Computed values

W2Mo2S5Se3 [Cm], +2.25% shear strain between [001] and [010]; PBE+D3(BJ); hole effective mass (harmonic mean over directions) 0.767 m_0; strain energy 2.503 meV per atom; shear stress component 1.947 GPa